Calculated properties

[harmonic transition-state theory on r2SCAN+rVV10//rev-vdW-DF2] H-elimination step SiH3N(C(CH3)(NCH3))(CH3)(ad) → SiH2N(C(CH3)(NCH3))(CH3)(ad) + H(ad) on Ru(10-11) (remark: the same calculation in rev-vdW-DF2 missed its lab check on barriers; it probably has a faster way to split; no saddle, as the path falls straight to the products; a reactant or product has no intact minimum): log10 of the backward rate constant in s⁻¹ (300 °C, per site at unit coverages) = 6.7
[r2SCAN on HSE06 geometries] beta-gallium oxide (No. 12), Mn_Ga defect, charge 0, spin 2, on the Ga site with 6 O at a mean 2.00 Å, about C1 symmetry, nucleus: Mn with 6 O at 1.92 to 2.21 Å, part of the defect and with the most spin: net spin on the atom (in its Voronoi cell) = 3.726 electrons